Task: estimate the r2SCAN meta-GGA result for HfNi2Si2 (space group I4/mmm, No. 139).
Answer: length of lattice vector a 3.723 angstrom and unit-cell edge length c 9.627 angstrom

Q: What does HSE06 hybrid DFT give for a neutral O vacancy (site 1 of 3) in KVS2O8 (space group C2/m) (36-atom cell) (remark: doubtful)?
A: The theoretical largest energy gap near the Fermi level is 2.803 eV.

Task: estimate the vdW-DF3-opt1 result for the Ag4Cu (110) surface (space group Pmmm, No. 47) (9.1-Å-thick slab) (remark: doubtful).
Answer: density of states within about 0.2 eV of the Fermi energy 0.354 states/eV per atom

Task: estimate the r2SCAN meta-GGA result for Ca2HgI4 (space group R-3m, No. 166) (remark: doubtful).
Answer: reciprocal of the direction-averaged inverse hole effective mass 4.973 m_0

Q: What does DFT (PBEsol) give for the neutral Zn(Te) defect (next to 4 Zn) in Mg2Zn3S3Te2 (space group R3m, No. 160) (supercell of 30 atoms)?
A: The theoretical gap between the highest occupied and lowest unoccupied levels is 0.159 eV and the theoretical largest energy gap near the Fermi level is 0.621 eV.

Task: estimate the DFT-LDA result for a 2D slab of MgMn2O8 (space group P-3m1, No. 164) (layer count 1) (remark: doubtful: it includes the strain energy of another functional's geometry).
Answer: formation energy from the elements -1.62 eV/atom

Q: What does vdW-DF2 give for Sb substituting for Fe (15-fold site) in Fe5Si3 (space group P63/mcm) (1 in 20) (remark: doubtful)?
A: The net spin magnetic moment per cell is 28.84 μB.

Q: What does rMS-RPBEl give for the Ag4SbSe4 (110) surface (space group C2/m, No. 12) (7.4-Å-thick slab)?
A: The IP is 5.26 eV.

Task: estimate the r2SCAN meta-GGA result for MnCoPt6 (space group P4/mmm, No. 123) (remark: not the ground state).
Answer: density of states within about 0.4 eV of the Fermi energy 0.761 states/eV per atom, spin polarization near the Fermi level -3.98 % and highest spin magnetic moment among all atomic sites 4.144 μB

Q: What does optPBE-vdW give for the neutral V(Al) defect (7-fold site) in SrCu2Al3 (space group Cmcm, No. 63) (supercell of 24 atoms)?
A: The density of states within about 0.4 eV of the Fermi energy is 0.329 states/eV per atom.

Q: What does PET-OMat-S (machine-learned potential) give for the half-Heusler ZrNiBi (110) surface (8.8-Å-thick slab)?
A: The specific surface energy is 0.84 J m-2.

Q: What does DFT-LDA give for the Re(Nb) defect in ilmenite-type LiNbO3 (space group R-3, No. 148) (1 out of 8) (remark: doubtful: it includes the strain energy of another functional's geometry)?
A: The substitutional energy is 5.36 eV.

Task: estimate the r²SCAN+SOC result for In2AlAs2Sb (space group I-4m2).
Answer: reciprocal of the direction-averaged inverse hole effective mass 0.068 m_0

Task: estimate the HSE06 hybrid DFT result for Ru2ZnO6 (space group P42/mnm, No. 136) (remark: doubtful: the run may have ended in a false, metastable or unconverged electronic or spin state).
Answer: theoretical energy gap 0.00 eV

Task: estimate the MS-PBEl result for Cs4O5At (space group I4, No. 79).
Answer: density of states within about 0.4 eV of the Fermi energy 0.275 states/eV per atom

Q: What does HSE06 hybrid DFT give for the (001) surface of TiNiP (space group Pnma) (10.3 Å film)?
A: The work function φ is 3.68 eV.

Task: estimate the r²SCAN+SOC result for Re substituting for Pt in A15 Cr3Pt (space group Pm-3n) (25% Re).
Answer: density of states within about 0.4 eV of the Fermi energy 1.197 states/eV per atom

Q: What does TASK give for the Ni(Zr) defect in ZrO2 (space group P42/nmc, No. 137) (1 out of 8)?
A: The net spin magnetic moment per cell is 4 μB and the highest spin magnetic moment among all atomic sites is 2.159 μB.

Q: What does TM give for the IrCo2 (100) surface (space group C2/m, No. 12) (8.9-Å-thick slab)?
A: The total magnetic moment per atom is 1.43 μB/atom.

Q: What does r2SCAN meta-GGA give for the Pb(P) defect (site 5 of 7) in Ag3P11 (space group Cm, No. 8) (1 out of 22)?
A: The length of lattice vector a is 13.30 angstrom, the b lattice parameter is 7.628 angstrom, the unit-cell edge length c is 6.739 angstrom, the average bond length at the dopant site (4 nearest neighbors) is 2.727 angstrom and the volume change per atom is 2.922 %.

Q: What does r²SCAN+D3(BJ) give for a 2D slab of ZrBrCl (space group R3m, No. 160) (layer count 3)?
A: The reciprocal of the direction-averaged inverse hole effective mass is 0.450 m_0.

Task: estimate the DFT (PBEsol) result for Pd substituting for Pt (next to 4 Al, 4 Ni and 4 Pt) in Pt4Ni3Al2 (space group C2/m) (1 in 16).
Answer: substitutional energy 0.11 eV

Task: estimate the PBEsol+D3(BJ) result for Ga2TeSe4 (space group I4/m, No. 87).
Answer: c33 94.61 GPa, c44 21.70 GPa, highest zone-center phonon frequency of the computed cell 282.2 cm-1, ν (Hill average) 0.189, longitudinal sound velocity vl (polycrystalline) 3.442 km/s and polycrystalline transverse sound velocity 2.131 km/s

Task: estimate the DFT (PBEsol) result for CuInCl4 (space group I-4).
Answer: theoretical largest energy gap near the Fermi level 1.721 eV and theoretical gap between the highest occupied and lowest unoccupied levels 1.247 eV

Q: What does DFT (PBEsol) give for the (101) surface of TaNb2Mo3 (space group P4/mmm) (6.1 Å film)?
A: The work function φ is 3.84 eV.

Task: estimate the PBEsol+SOC result for the Ga(Al) defect (site 1 of 3) in Pt2NiAl3 (space group R3m, No. 160) (1 out of 12).
Answer: density of states within about 0.4 eV of the Fermi energy 0.515 states/eV per atom

Q: What does r²SCAN-L give for a neutral Ir-on-Rh antisite in MgIrRhAl (space group F-43m) (32-atom cell, from the pure elements) (remark: doubtful: it includes the strain energy of another functional's geometry)?
A: The defect formation enthalpy ΔHf is 0.22 eV.

Q: What does v2-sregTM give for the (100) surface of ZrAu2Al2 (space group P4/nmm) (6.1 Å film)?
A: The work function φ is 4.45 eV.

Task: estimate the HSE06 hybrid DFT result for a film, in (101) orientation, of AuCu8 (≈10-Å-thick layer, film plane {311} in the underlying cubic frame).
Answer: theoretical energy gap 0.00 eV

Q: What does PET-MAD-S 1.6 (machine-learned potential) give for the VGaO2 (11-20) surface (space group R-3m, No. 166) (5.5-Å-thick slab)?
A: The specific surface energy is 1.40 J m-2.

Q: What does DFT (PBEsol) give for Li3UO4 (space group I4/mmm, No. 139)?
A: The highest spin magnetic moment among all atomic sites is 0.782 μB.

Q: What does WC give for MoCr4 (space group I4/m) (remark: doubtful: it includes the strain energy of another functional's geometry)?
A: The formation energy from the elements is 0.07 eV/atom.